Calculated properties

H3PO4-induced Ge–Cl bond rupture in Ge(OH)3-Cl in aqueous media, 3 extra explicit H2O, [etchant] = 1 M, associative pathway
functional: ωB97M-V/C-PCM//B3LYP-D4
remark: this method missed its lab check
ΔG_PC relative to isolated reactants (T = 25 °C): 14.8 kJ/mol

bare Cu(111), reaction PhCOOH → C7H5O2* + H* (by O-H scission; PhCOOH = benzoic acid), 0.88 nm² cell
functional: r²SCAN+rVV10
Bader atomic charge of the Cu atom taking part in the reaction, at the transition state: 0.06 e
Bader atomic charge of the O atom taking part in the reaction, at the transition state: -1.15 e
Bader atomic charge of the H atom taking part in the reaction, at the transition state: 0.10 e

La–Si co-doped polar o-phase Hf0.5Zr0.5O2 (Pca2_1) with La on 6.25% and Si on 3.12% of cation sites, compensated by vacancies on 1.56% of O sites, zero stress, one Zr15Hf14La2SiO63 special quasirandom structure (SQS)
functional: r²SCAN+rVV10
mean Bader net atomic charge on lanthanum: 2.15 e
mean Bader net atomic charge on hafnium: 2.72 e
mean Bader net atomic charge on zirconium: 2.69 e
mean Bader net atomic charge on silicon: 3.28 e
mean Bader net atomic charge on oxygen: -1.37 e

Si(001)-(2×1) surface terminated with hydrogen except at the reaction site, band of the symmetric Si-H stretch of SiH3 bonded to Ge (2 modes per cell) at the reacting site after the step Si2H6(g) → SiH3* + SiH3* (at the two atoms of one dimer (bare Ge and bare Ge)), lateral cell size 2.4 nm²
functional: PBEsol
remark: not checked against measurements; the product may have lower forms; rough, from few k-points
IR intensity per cell summed over both in-plane directions: 57 km/mol

gaseous [MgF2]2, name: magnesium difluoride dimer
functional: ωB97X-D3(BJ)
zero-point energy: 0.270 eV
lowest harmonic vibrational frequency: 43 cm⁻¹
highest harmonic frequency: 792 cm⁻¹

isolated neutral Fe–Rb atom pair, lowest electronic state found, classical scattering, repulsive part of the potential, vs. center-of-mass energy
functional: scalar-relativistic MP2
remark: not checked against measurements; less sure, as one determinant describes the pair poorly; far from CCSD(T), as second order isn't enough
momentum-transport cross section for collisions at 100 eV: 3.73 Å²
momentum-transport cross section for collisions at 300 eV: 2.37 Å²
momentum-transport cross section for collisions at 1000 eV: 1.31 Å²
momentum-transport cross section for collisions at 3000 eV: 0.664 Å²

4H-silicon carbide (P63mc), Ti at the C position, 4H polytype, hexagonal C site, charge state +2, Ti relaxed off-center, resembling a vacancy-interstitial pair, free-carrier scattering neglected, defect concentration 1×10²⁰ cm⁻³
functional: r²SCAN + T-matrix and Boltzmann transport
remark: this method missed its lab check on dopants that give free carriers
average defect scattering rate of 2 THz phonons from mass contrast alone: 0.12 ns⁻¹
average defect scattering rate of 3 THz phonons from mass contrast alone: 0.72 ns⁻¹
average defect scattering rate of 4 THz phonons from mass contrast alone: 2.8 ns⁻¹
average defect scattering rate of 6 THz phonons from mass contrast alone: 28 ns⁻¹
average defect scattering rate of 8 THz phonons from mass contrast alone: 110 ns⁻¹
average defect scattering rate of 12 THz phonons from mass contrast alone: 40 ns⁻¹

gas-phase reaction SiH3N(C(CH3)(NCH(CH3)2))(CH(CH3)2) → CH3CH(CH3)NC(CH3)NC(CH3)CH3 + SiH4
functional: transition-state theory on PBE0-D3(BJ) with Lindemann falloff
remark: the same calculation in ωB97M-V missed its lab check on main-group rates
log10 of the rate coefficient in s⁻¹ at 300 °C with N2 as bath gas at 100 Pa: -7.1

amorphous indium gallium zinc oxide with an atomic ratio of In:Ga:Zn = 1:1:4, Zn atom (bonded to 4 O; 3.84 Å from the defect) at interstitial H (charge -1; as a hydroxyl; nearest metals Zn at 2.4 Å, Zn at 2.5 Å, Ga at 2.5 Å, Ga at 2.8 Å and In at 3.2 Å)
functional: r²SCAN
remark: not checked against measurements; a learned potential made the glass; it may ionize in a larger cell; metals trap two of the electrons, and in HSE06 such forms are almost never as stable as charge +1; includes a lasting rearrangement of the glass; without the cell's charged background, about 0.2 eV higher per unit of positive charge; with the core hole its sign may differ
initial-state zinc 1s core-electron binding energy minus its mean value in the film without defects: 0.01 eV
initial-state zinc 1s core-electron binding energy minus that of the same atom without the defect: 0.06 eV

amorphous InGaZnO4, O atom (bonded to 1 In, 1 Ga and 2 Zn; 3.24 Å from the defect) at an O vacancy (charge 0; the missing O was bonded to 1 In, 1 Ga and 2 Zn; nearest metals Ga at 1.7 Å, Zn at 1.8 Å, Zn at 2.3 Å, In at 2.4 Å and Zn at 3.2 Å)
functional: r²SCAN
remark: such values missed their lab check; a learned potential made the glass; the sign means little, as η is near 1
nuclear quadrupole coupling constant C_Q of ¹⁷O: 1.33 MHz
EFG asymmetry parameter η: 0.95

isolated neutral Cl–Pd atom pair, lowest state found, E_int/V_nn, with V_nn the nuclear repulsion energy
functional: scalar-relativistic r²SCAN
remark: not checked against measurements
Coulomb screening function at an internuclear distance of 0.25 Å: 0.185
Coulomb screening function at an internuclear distance of 0.3 Å: 0.148
Coulomb screening function at an internuclear distance of 0.35 Å: 0.119
Coulomb screening function at an internuclear distance of 0.4 Å: 0.0949
Coulomb screening function at an internuclear distance of 0.45 Å: 0.0765
Coulomb screening function at an internuclear distance of 0.5 Å: 0.0626

amorphous In-Ga-O with In:Ga = 2:1, In atom (with a share of the trapped electrons; neighbours O at 2.17, 2.19, 2.22 and 2.29 Å; nearest metal In at 2.97 Å; 3.59 Å from the defect) at interstitial H (charge -1; as a hydroxyl; nearest metals In at 2.4 Å, In at 2.6 Å, In at 2.7 Å, In at 2.8 Å and Ga at 3.1 Å)
functional: HSE06 ΔSCF on r²SCAN geometries
remark: not checked against measurements; a learned potential made the glass; metals trap two of the electrons, and in HSE06 such forms are almost never as stable as charge +1; without the cell's charged background, about 0.2 eV higher per unit of positive charge
In 3d core-level shift (CLS) from the mean In binding energy in the pristine film: -0.39 eV

CF2O/Ru(0001)
functional: RPBE//rev-vdW-DF2
remark: the same calculation in rev-vdW-DF2 missed its lab check; some starts fell apart, so it may be short-lived
energy of adsorption (negative = exothermic): 0.01 eV
ΔE_form (ref. H2O(g), CH4(g), HF(g), H2(g)): 3.00 eV

self-trapped holes (a peroxide at charge +2) in amorphous In-Ga-Zn oxide (In:Ga:Zn = 1:3:2), on atoms within a few Å of an O site at the top of the valence band, originally bonded to Zn at 1.93 Å, Zn at 2.07 Å, In at 2.09 Å, Zn at 2.14 Å, Fermi level at the conduction band minimum, against the perfect film
functional: HISS
remark: a learned potential made the glass; not checked against measurements, and a related check on crystals missed; a single hole may be bound too weakly; one site in one model
defect formation energy E^f[X^q] for q = +1: 3.18 eV

thermal ALD of Ni2Si on Ni-terminated δ-Ni2Si(100) (axes b < a < c) from Ni(iPr-amd)2, then SiHCl3, then H2, doses: 10 Pa for 2 s then 100 Pa for 10 s then 100 Pa for 10 s, with 5 s purges, iPr-amd: N,N'-diisopropylacetamidinate
functional: a mean-field microkinetic model on RPBE//rev-vdW-DF2 (worse than guessing on published processes)
remark: this model missed its lab check; growth from the precursor alone may be false; the model has no sink for the precursor's carbon, so any that stays limits growth; etching; that may be false, as this functional puts deposition too far uphill; etching may be this functional's error
net Ni growth per cycle at 300 °C: -1.1 atoms/nm²
net Si growth per cycle at 300 °C: -0.54 atoms/nm²

clean TiN(100) surface, reaction Hf(NMe2)4 → C8H23HfN4* + H* (by C-H scission, on the surface's metal atoms; Hf(NMe2)4 = tetrakis(dimethylamido)hafnium) at a full inhibitor layer of butylphosphonic acid (bound by BuPO3H2 → PC4H10O3* + ½ H2; 5.6 per nm²), 10 Pa gas pressure, 1.78 nm² cell
functional: transition-state theory on optB88-vdW//r²SCAN+rVV10
remark: not checked against measurements; a surface atom is drawn up, over an unknown barrier; from a constrained structure, not a true saddle; its electronic state is in doubt; with estimated vibrations
log10 of the rate constant from the adsorbed state in s⁻¹ at 250 °C: -83.8

anatase TiO2 supercell of 16 formula units with 1 Ti replaced by Ba and 1 O vacancy, lowest in energy of the arrangements tried, cell shape and volume relaxed, space group P1
functional: r²SCAN+rVV10
remark: not checked against measurements; the anatase cell is partly reconstructed
mean titanium–ligand distance: 1.933 Å
effective coordination number (ECN) of titanium: 5.6
mean barium–ligand distance: 2.635 Å
effective coordination number (ECN) of barium: 6.6

asymmetric 48.9° grain boundary (1 -4 0)/(-10 -2 7) (Σ51) in bcc Ta
functional: r²SCAN + Landauer transport
remark: this method missed its lab check; a lower structure may exist; may depend on the cell's size; a form of nearly equal energy has another resistance
specific resistance: 1.13 fΩ m²
average probability that an electron coming from the (1 -4 0) grain is reflected: 66.8 %
average probability that an electron coming from the (-10 -2 7) grain is reflected: 65.9 %
Landauer conductance per unit area: 0.5852 ×10¹⁵ S/m²

gas-phase dissociative ionization e⁻ + Mg(OMe)2 → Mg(OMe) + OCH3⁺ (rearranged) + 2 e⁻
functional: B2GP-PLYP-D3(BJ)//ωB97X-D3(BJ)
remark: not checked against measurements
0 K thermochemical threshold energy: 11.22 eV

BN (F-43m), in shear on (111) along [1-10], other stresses relaxed
functional: RPBE
remark: not checked against measurements; the crystal gives way abruptly
engineering shear strain at peak shear stress: 29.8 %

surface reaction AlHCl_ads → AlH_ads + Cl_ads on RhAl(110), Al/Rh termination
functional: rev-vdW-DF2
remark: this method missed its lab check; a bond is so stretched that an adsorbate may be little more than its pieces
E_TS − E_IS, with the adsorbed reactant as initial state: 0.81 eV

COH/W(110)
functional: rev-vdW-DF2
nearest surface W distance from adsorbate C: 2.10 Å
C-O bond length of the adsorbed species: 1.37 Å
O-H bond length of the adsorbed species: 0.98 Å

amorphous MgSiO3, reaction Mg-O + H2O → Mg-OH + H-O of one molecule with one Mg-O bond, at one 1.97 Å bond picked for a low transition state and for a low product, with the attacked Mg bonded to 4 O, and the leaving O to 1 Si and 2 Mg at angles of 91° and 141° to the bond
functional: transition-state theory on r²SCAN+rVV10
remark: not checked against measurements; a learned potential made the glass; other bonds change too; may be several orders of magnitude too high; the search is unsure in glasses with a metal; rough, as the saddle's unstable mode wasn't resolved; the attacked bond doesn't fully break; a higher saddle may lie on the way; no tunnelling or back reaction
log10 rate coefficient (s⁻¹, molecule already at the bond, 25 °C): -1.1
log10(r/s⁻¹) for the per-bond rate r at 25 °C and an equilibrium gas pressure of 1 bar: -1.1

amorphous Si3N4, surface groups: 4.3 NH2/nm² + 4.3 NH/nm², reaction N-H* + TiCl4 → N-TiCl3* + HCl at a full inhibitor layer of acetylacetone (enol) (bound by Hacac + NH2* → C5H7O2* + NH3; 3.4 per nm²), less one molecule per cell,, 10 Pa gas pressure, 1.16 nm² cell
functional: transition-state theory on rev-vdW-DF2//r²SCAN+rVV10
remark: not checked against measurements; its edge-sharing tetrahedra may be unusually reactive; one patch of a glass that a learned potential made; the slab has a lower form; with estimated vibrations
Arrhenius parameter E_a for the rate constant from the adsorbed state at 250 °C: 2.12 eV
log10 of the rate constant from the adsorbed state in s⁻¹ at 250 °C: -7.3
base-10 logarithm of the reverse rate coefficient in s⁻¹ at 250 °C: 11.4
lg of the reactive collision probability at the surface at 250 °C: -16.8